DFT results

We ran CHGNet 0.3.0 (machine-learned potential) on TiNiAl6 (C2) (-2.4% uniaxial strain along [100], other dimensions held) (remark: doubtful: it relaxed to a cell whose proportions differ from the given one's by over 8%) and found that its longitudinal stress in uniaxial tension (+) or compression (−) is -2.771 GPa. When GaAl3P3Sb (R3m) is calculated with HSE06, the enthalpy of formation is -0.52 eV/atom. We ran PBEsol on TaMnCoAl (No. 216) ((110)-plane biaxial strain: +1.6%) and found that its cell volume per atom is 12.9 Å^3/atom. When VCo3 (Pm-3m) (+1.6% biaxial strain in the (001) plane) is calculated with r2SCAN, the D(E) averaged from about 0.2 eV below to about 0.2 eV above E<sub>F</sub> is 0.696 states/eV per atom, the mean magnitude of the group velocity on the Fermi surface is 2.973 10⁵ m/s, the strain energy per atom is 7.225 meV per atom and the mean in-plane stress σ<sub>∥</sub> (positive = tensile) is 6.674 GPa.